{"formula": "substitutional Cu on one Sc site 2.6 Å below the Sc-terminated ScSi(010) surface", "case": "axes c < a < b", "xc": "rev-vdW-DF2", "remark": "this method missed its lab check on pure metals", "E_f(Cu_Sc) with respect to solid Cu and Sc [eV]": 2.66}